Computed values

Within HISS, a (001)-oriented aragonite calcium carbonate surface (15.9-Å-thick slab) is found to have a calculated band gap of 6.37 eV.

RbKBa4Bi2O10 (space group C2/m) was studied in PBEsol+D3(BJ), where its calculated band gap equals 1.48 eV.

Within rev-vdW-DF2, a (11-20)-oriented NbMoRuC surface (space group P-6m2) (7.5-Å-thick slab) is found to have a calculated band gap of 0.00 eV.

Within BEEF-vdW, Ca4In2O (space group I41/amd) is found to have a calculated band gap of 0.00 eV.

KAgO2 (space group P2/m) was studied in r²SCAN, where its calculated band gap equals 0.94 eV.

A thin film exposing the (110) face of Zr3Fe2Cu (ca. 9 Å thick, outermost copper exchanged for gold) was studied in HSE06, where its calculated band gap equals 0.00 eV.

A (001) film of TiMoAl4 (about 12 Å thick ({001} on the underlying tetragonal axes), with Nb for the outermost Ti) was studied in PBEsol, where its calculated band gap equals 0.00 eV.

Within vdW-DF2, the (110) surface of FePt4Pd (space group P4/mmm) (5.8 Å film) is found to have a calculated band gap of 0.00 eV.